{"formula": "Nb(CO)* → Nb* + CO* on the Si-terminated (10-12) surface of NbSi2", "xc": "rev-vdW-DF2", "remark": "this method puts whole depositions too far uphill; the surface itself rearranges", "reaction energy (each species adsorbed separately) [eV]": 0.51}